Simulation summary

IrRh₂Co [Pmmm]
functional: r2SCAN
net moment: 0.00 μB per atom

Mn₂CsP₆O₁₈ [P1̄]
functional: r²SCAN+U
net moment: 0.00 μB per atom

SrNpF6 [Fm-3m]
functional: r2SCAN
net moment: 0.38 μB per atom

LiMgCdF6 [P42nm]
functional: r2SCAN
net moment: 0.11 μB per atom

IrCdSr₂O₆ [C2/m]
functional: r2SCAN
net moment: 0.00 μB per atom

Ga₄MnBeSe₈ [P4̄]
functional: r2SCAN
net moment: 0.00 μB per atom

CuRh₄Ni₄ [I4/mmm]
functional: r2SCAN
net moment: 0.79 μB per atom

TaAmNaKO₅ [P4/nmm]
functional: r2SCAN
net moment: 0.00 μB per atom

GaMnO₃ [Cmcm]
functional: r²SCAN+U
net moment: 0.00 μB per atom

Co₂YLa₂ [C2/c]
functional: r2SCAN
net moment: 0.00 μB per atom

chromium(III) selenide (Cr₂Se₃) [P3̄1c]
functional: r2SCAN
net moment: 1.20 μB per atom

PaCs₂IBr₅ [I4mm]
functional: r²SCAN+rVV10
net moment: 0.00 μB per atom

FeTiP [P2₁/m]
functional: r2SCAN
net moment: 0.16 μB per atom

Heusler SnFeRu₂
functional: r2SCAN
net moment: 1.09 μB per atom
experimental value: saturation moment per atom 0.825 μB (Heusler, 77 K, in a field of 7 kOe)

ordered Sr₀.₂₅Ca₀.₇₅RuO₃ [Pm]
functional: r2SCAN
net moment: 0.40 μB per atom

NiV2Se4S2 [C2/m]
functional: r²SCAN+rVV10
net moment: 0.00 μB per atom

TaVSi [P-62m]
functional: r2SCAN
net moment: 0.42 μB per atom

NiV2S4 [C2/m]
functional: r2SCAN
net moment: 0.29 μB per atom

PuPbLiCl₆ [P3̄1c]
functional: r²SCAN+U
net moment: 0.56 μB per atom

Y2Sc2CBr4Cl [C2/m]
functional: r²SCAN+rVV10
net moment: 0.04 μB per atom

CrAl₂S₄ [I4̄]
functional: r2SCAN
net moment: 0.00 μB per atom

ZnV2Te4 [I41/amd]
functional: r²SCAN+rVV10
net moment: 0.58 μB per atom

AmOF [R3̄m]
functional: r2SCAN
net moment: 0.00 μB per atom

RhSr₂Rb₃O₆ [C2/m]
functional: r2SCAN
net moment: 0.17 μB per atom